ZnRu2W (Fm-3m), at 7.5 GPa
functional: r2SCAN
calculated band gap Eg: 0.00 eV

LaInOTe2 (Aem2)
functional: r2SCAN
calculated band gap Eg: 0.54 eV

Ni7Mn (Fm-3m), (001) biaxial strain, ε = -1.5%
functional: PBEsol
softest optical mode frequency at q = 0 (negative if unstable): 139.5 cm^-1

Bi2Ca3Ba3SbH3 (R32), at 2 GPa
functional: r2SCAN
remark: without LO-TO splitting
highest Γ-point phonon frequency: 892 cm^-1